Formula  Space group  Case  Functional  Remark  Result
rearranged form of amorphous Al2O3 with OH  -  recoil ejection of H2O from the surface, kick along the outward normal to the group H2O as a whole, which has 1 O-Al bond to the surface and whose O lies 1.98 Å below the highest atom, 1.11 nm² cell at 0 K  HSE06 on r2SCAN geometries  not checked against measurements; a learned potential made the glass  E_removal (neutral H2O to infinite separation, unrelaxed) 1.65 eV
Si_Al near the a-Al2O3/a-SiO2 interface  -  a-Al2O3 side, 0.1 Å from interface 2, site with 4 O nearest neighbors  HSE06  one site in one model  net spin moment, q = +1 0.00 μB; shortest interatomic distance from the Si atom to a bonded neighbour, O, charge state +1 1.570 Å; IAO partial charge on Si (charge state +1) 1.80 e
substitutional zinc on an niobium site in a-NbN  -  arithmetic mean over sites  PBEsol on r2SCAN geometries  not checked against measurements; a learned potential made the glass  substitution energy relative to bulk Zn and bulk Nb 2.52 eV
Si(001)-(2×1):H surface, apart from the reacting sites  -  reaction Si4H10(g) → Si2H5* + Si2H5* (dissociative adsorption) at the two atoms of one dimer (bare Si and bare Si), 2.36 nm² surface cell  transition-state theory on HSE06-D3(BJ)//r2SCAN+rVV10 with a ωB97M-V cluster correction  r2SCAN+rVV10 missed its lab check on barriers; a lower path may exist  base-10 logarithm of the per-site rate (s⁻¹, per free site) of barrier crossing from the gas at 1 Torr and 400 °C 1.1; base-10 logarithm of the per-site rate (s⁻¹, per free site) of barrier crossing from the gas at 1 Torr and 600 °C 0.9; base-10 logarithm of the per-site rate (s⁻¹, per free site) of barrier crossing from the gas at 1 Torr and 800 °C 0.9; base-10 logarithm of the per-site rate (s⁻¹, per free site) of barrier crossing from the gas at 1 Torr and 1000 °C 0.9; log10(k/s⁻¹) from the adsorbed state at 400 °C 7.7; log10(k/s⁻¹) from the adsorbed state at 600 °C 9.0
(101) surface of α-cristobalite SiO2 with 4.9 Q³ silanols per nm²  -  reaction Ge-O-H* + Sn(NMe2)4 → Ge-O-Sn(NMe2)3* + HNMe2 (next cycle's ligand exchange; following O-H* + GeCl4 → O-GeCl3* + HCl and then O-GeCl3* + H2O → O-GeCl2(OH)* + HCl and then O-GeCl2(OH)* + H2O → O-GeCl(OH)2* + HCl and then O-GeCl(OH)2* + H2O → O-Ge(OH)3* + HCl; the grafted Ge is bonded to one O of the surface), 1.63 nm² supercell  transition-state theory on r2SCAN+rVV10  this method missed its lab check on barriers; a lower path may exist  log10(k/s⁻¹) from the adsorbed state at 100 °C 8.4; log10(k/s⁻¹) from the adsorbed state at 200 °C 9.3; log10(k/s⁻¹) from the adsorbed state at 300 °C 9.9; log10(k/s⁻¹) from the adsorbed state at 400 °C 10.3
monoclinic gallium oxide  -  nearest-neighbor Zn(Ga)–Zn(Ga) pair, charge -1, spin 1/2, on the Ga site with 4 O at a mean 1.84 Å and the Ga site with 4 O at a mean 1.84 Å, about Cs symmetry, nucleus: Ga with 6 O at 1.93 to 2.08 Å, 1.97 Å from the atom with the most spin  HSE06  the isotropic part lacks core polarization  ⁶⁹Ga isotropic hyperfine coupling -67.0 MHz; dipolar hyperfine coupling T(⁶⁹Ga) (A∥ = A_iso + 2T) 0.56 MHz
gaseous RhH(C2H4)CpF  -  -  ωB97X-D3(BJ)  -  μ 4.79 D
4H-SiC  P63mc  Cl on C's site next to N on C's site, 4H polytype, charge +1, spin 1/2, on the hexagonal site of C and the hexagonal site of C, about C1 symmetry, nucleus: C with 4 Si at 1.87 to 1.89 Å, 4.36 Å from the atom with the most spin  PBEsol on HSE06 geometries  -  isotropic HFCC for ¹³C 21.4 MHz; axial component b of the carbon-13 hyperfine tensor (A∥ = a + 2b) 1.06 MHz; net unpaired spin inside the atomic Voronoi polyhedron 0.013 electrons